Calculated properties

compound	symmetry	method	d_min(Pd–first shell) [Å]	first-shell Pd bond distance (max.) [Å]
NiPdTe₄	P2/m	PBE+D3(BJ)	2.698	2.699
Ni₂PdPt	C2/m	PBEsol	2.594	2.666
AgAuPd₂	C2/m	PBE	2.847	2.865
NiPdGeSi	P2₁/m	PBE	2.450	2.863
Cu₅Pd	C2/m	PBE	2.609	2.682
Co5PdNi	Cm	PBE	2.554	2.616
Ni₃PdSiGe₃	Pm	PBEsol	2.420	2.874
palladium diphosphide (PdP₂)	C2/c	PBEsol	2.328	2.329
Pd₄HfCaP₄	C2/m	PBE	2.329	3.052
SnPdCu₂	P2₁/m	r2SCAN	2.708	2.882
Pd2Ni2GeSi3	Pm	PBE	2.403	2.902
PdPtCo2O4	P2/m	PBE	2.019	2.019